Computed values

Crystal; Case; Theory; Remark; Ir Bader charge (ground state) [e]; Bader atomic charge q(Ir) in the core-hole final state, hole charge counted [e]
clean Ir(111); "surface Ir atom (bonded to 9 Ir, and to Cl and Mo of the adsorbate; 0.1 Å above the adsorbate-free surface's top heavy atom) beside intact adsorbed MoOCl4, coverage = 0.98/nm2"; r2SCAN on r2SCAN+rVV10 geometries; "partly dissociated, with a bond stretched by over 18%; at best metastable, as a reacted form is lower"; 0.02; -0.13